DFT results

Within PBEsol+D3(BJ), oxygen replacing bromine in Cd2Cl3Br (space group P3m1) (1 of 4 replaced) is found to have a net magnetic moment of the simulation cell (spin only) of 1 μ_B and a maximum local spin moment of 0.848 μ_B.

The (111) face of dipotassium monosulfide (space group Fm-3m) (d_slab = 8.6 Å) was studied in HSEsol, where its theoretical minimum direct energy gap equals 2.977 eV.

Within PBE, hafnium replacing yttrium (site 3 of 3) in Y3ScO6 (space group R3) (1 of 9 replaced) is found to have an a-axis length of 5.683 angstrom, a cell parameter along the c axis of 14.84 angstrom, an average distance from the dopant site to its 6 nearest neighbors of 2.137 angstrom and a relative change in volume per atom of -1.056 %.

The (11-20) face of GeSiCSn (space group R3m) (d_slab = 9.4 Å) was studied in r2SCAN, where its theoretical band gap equals 0.00 eV.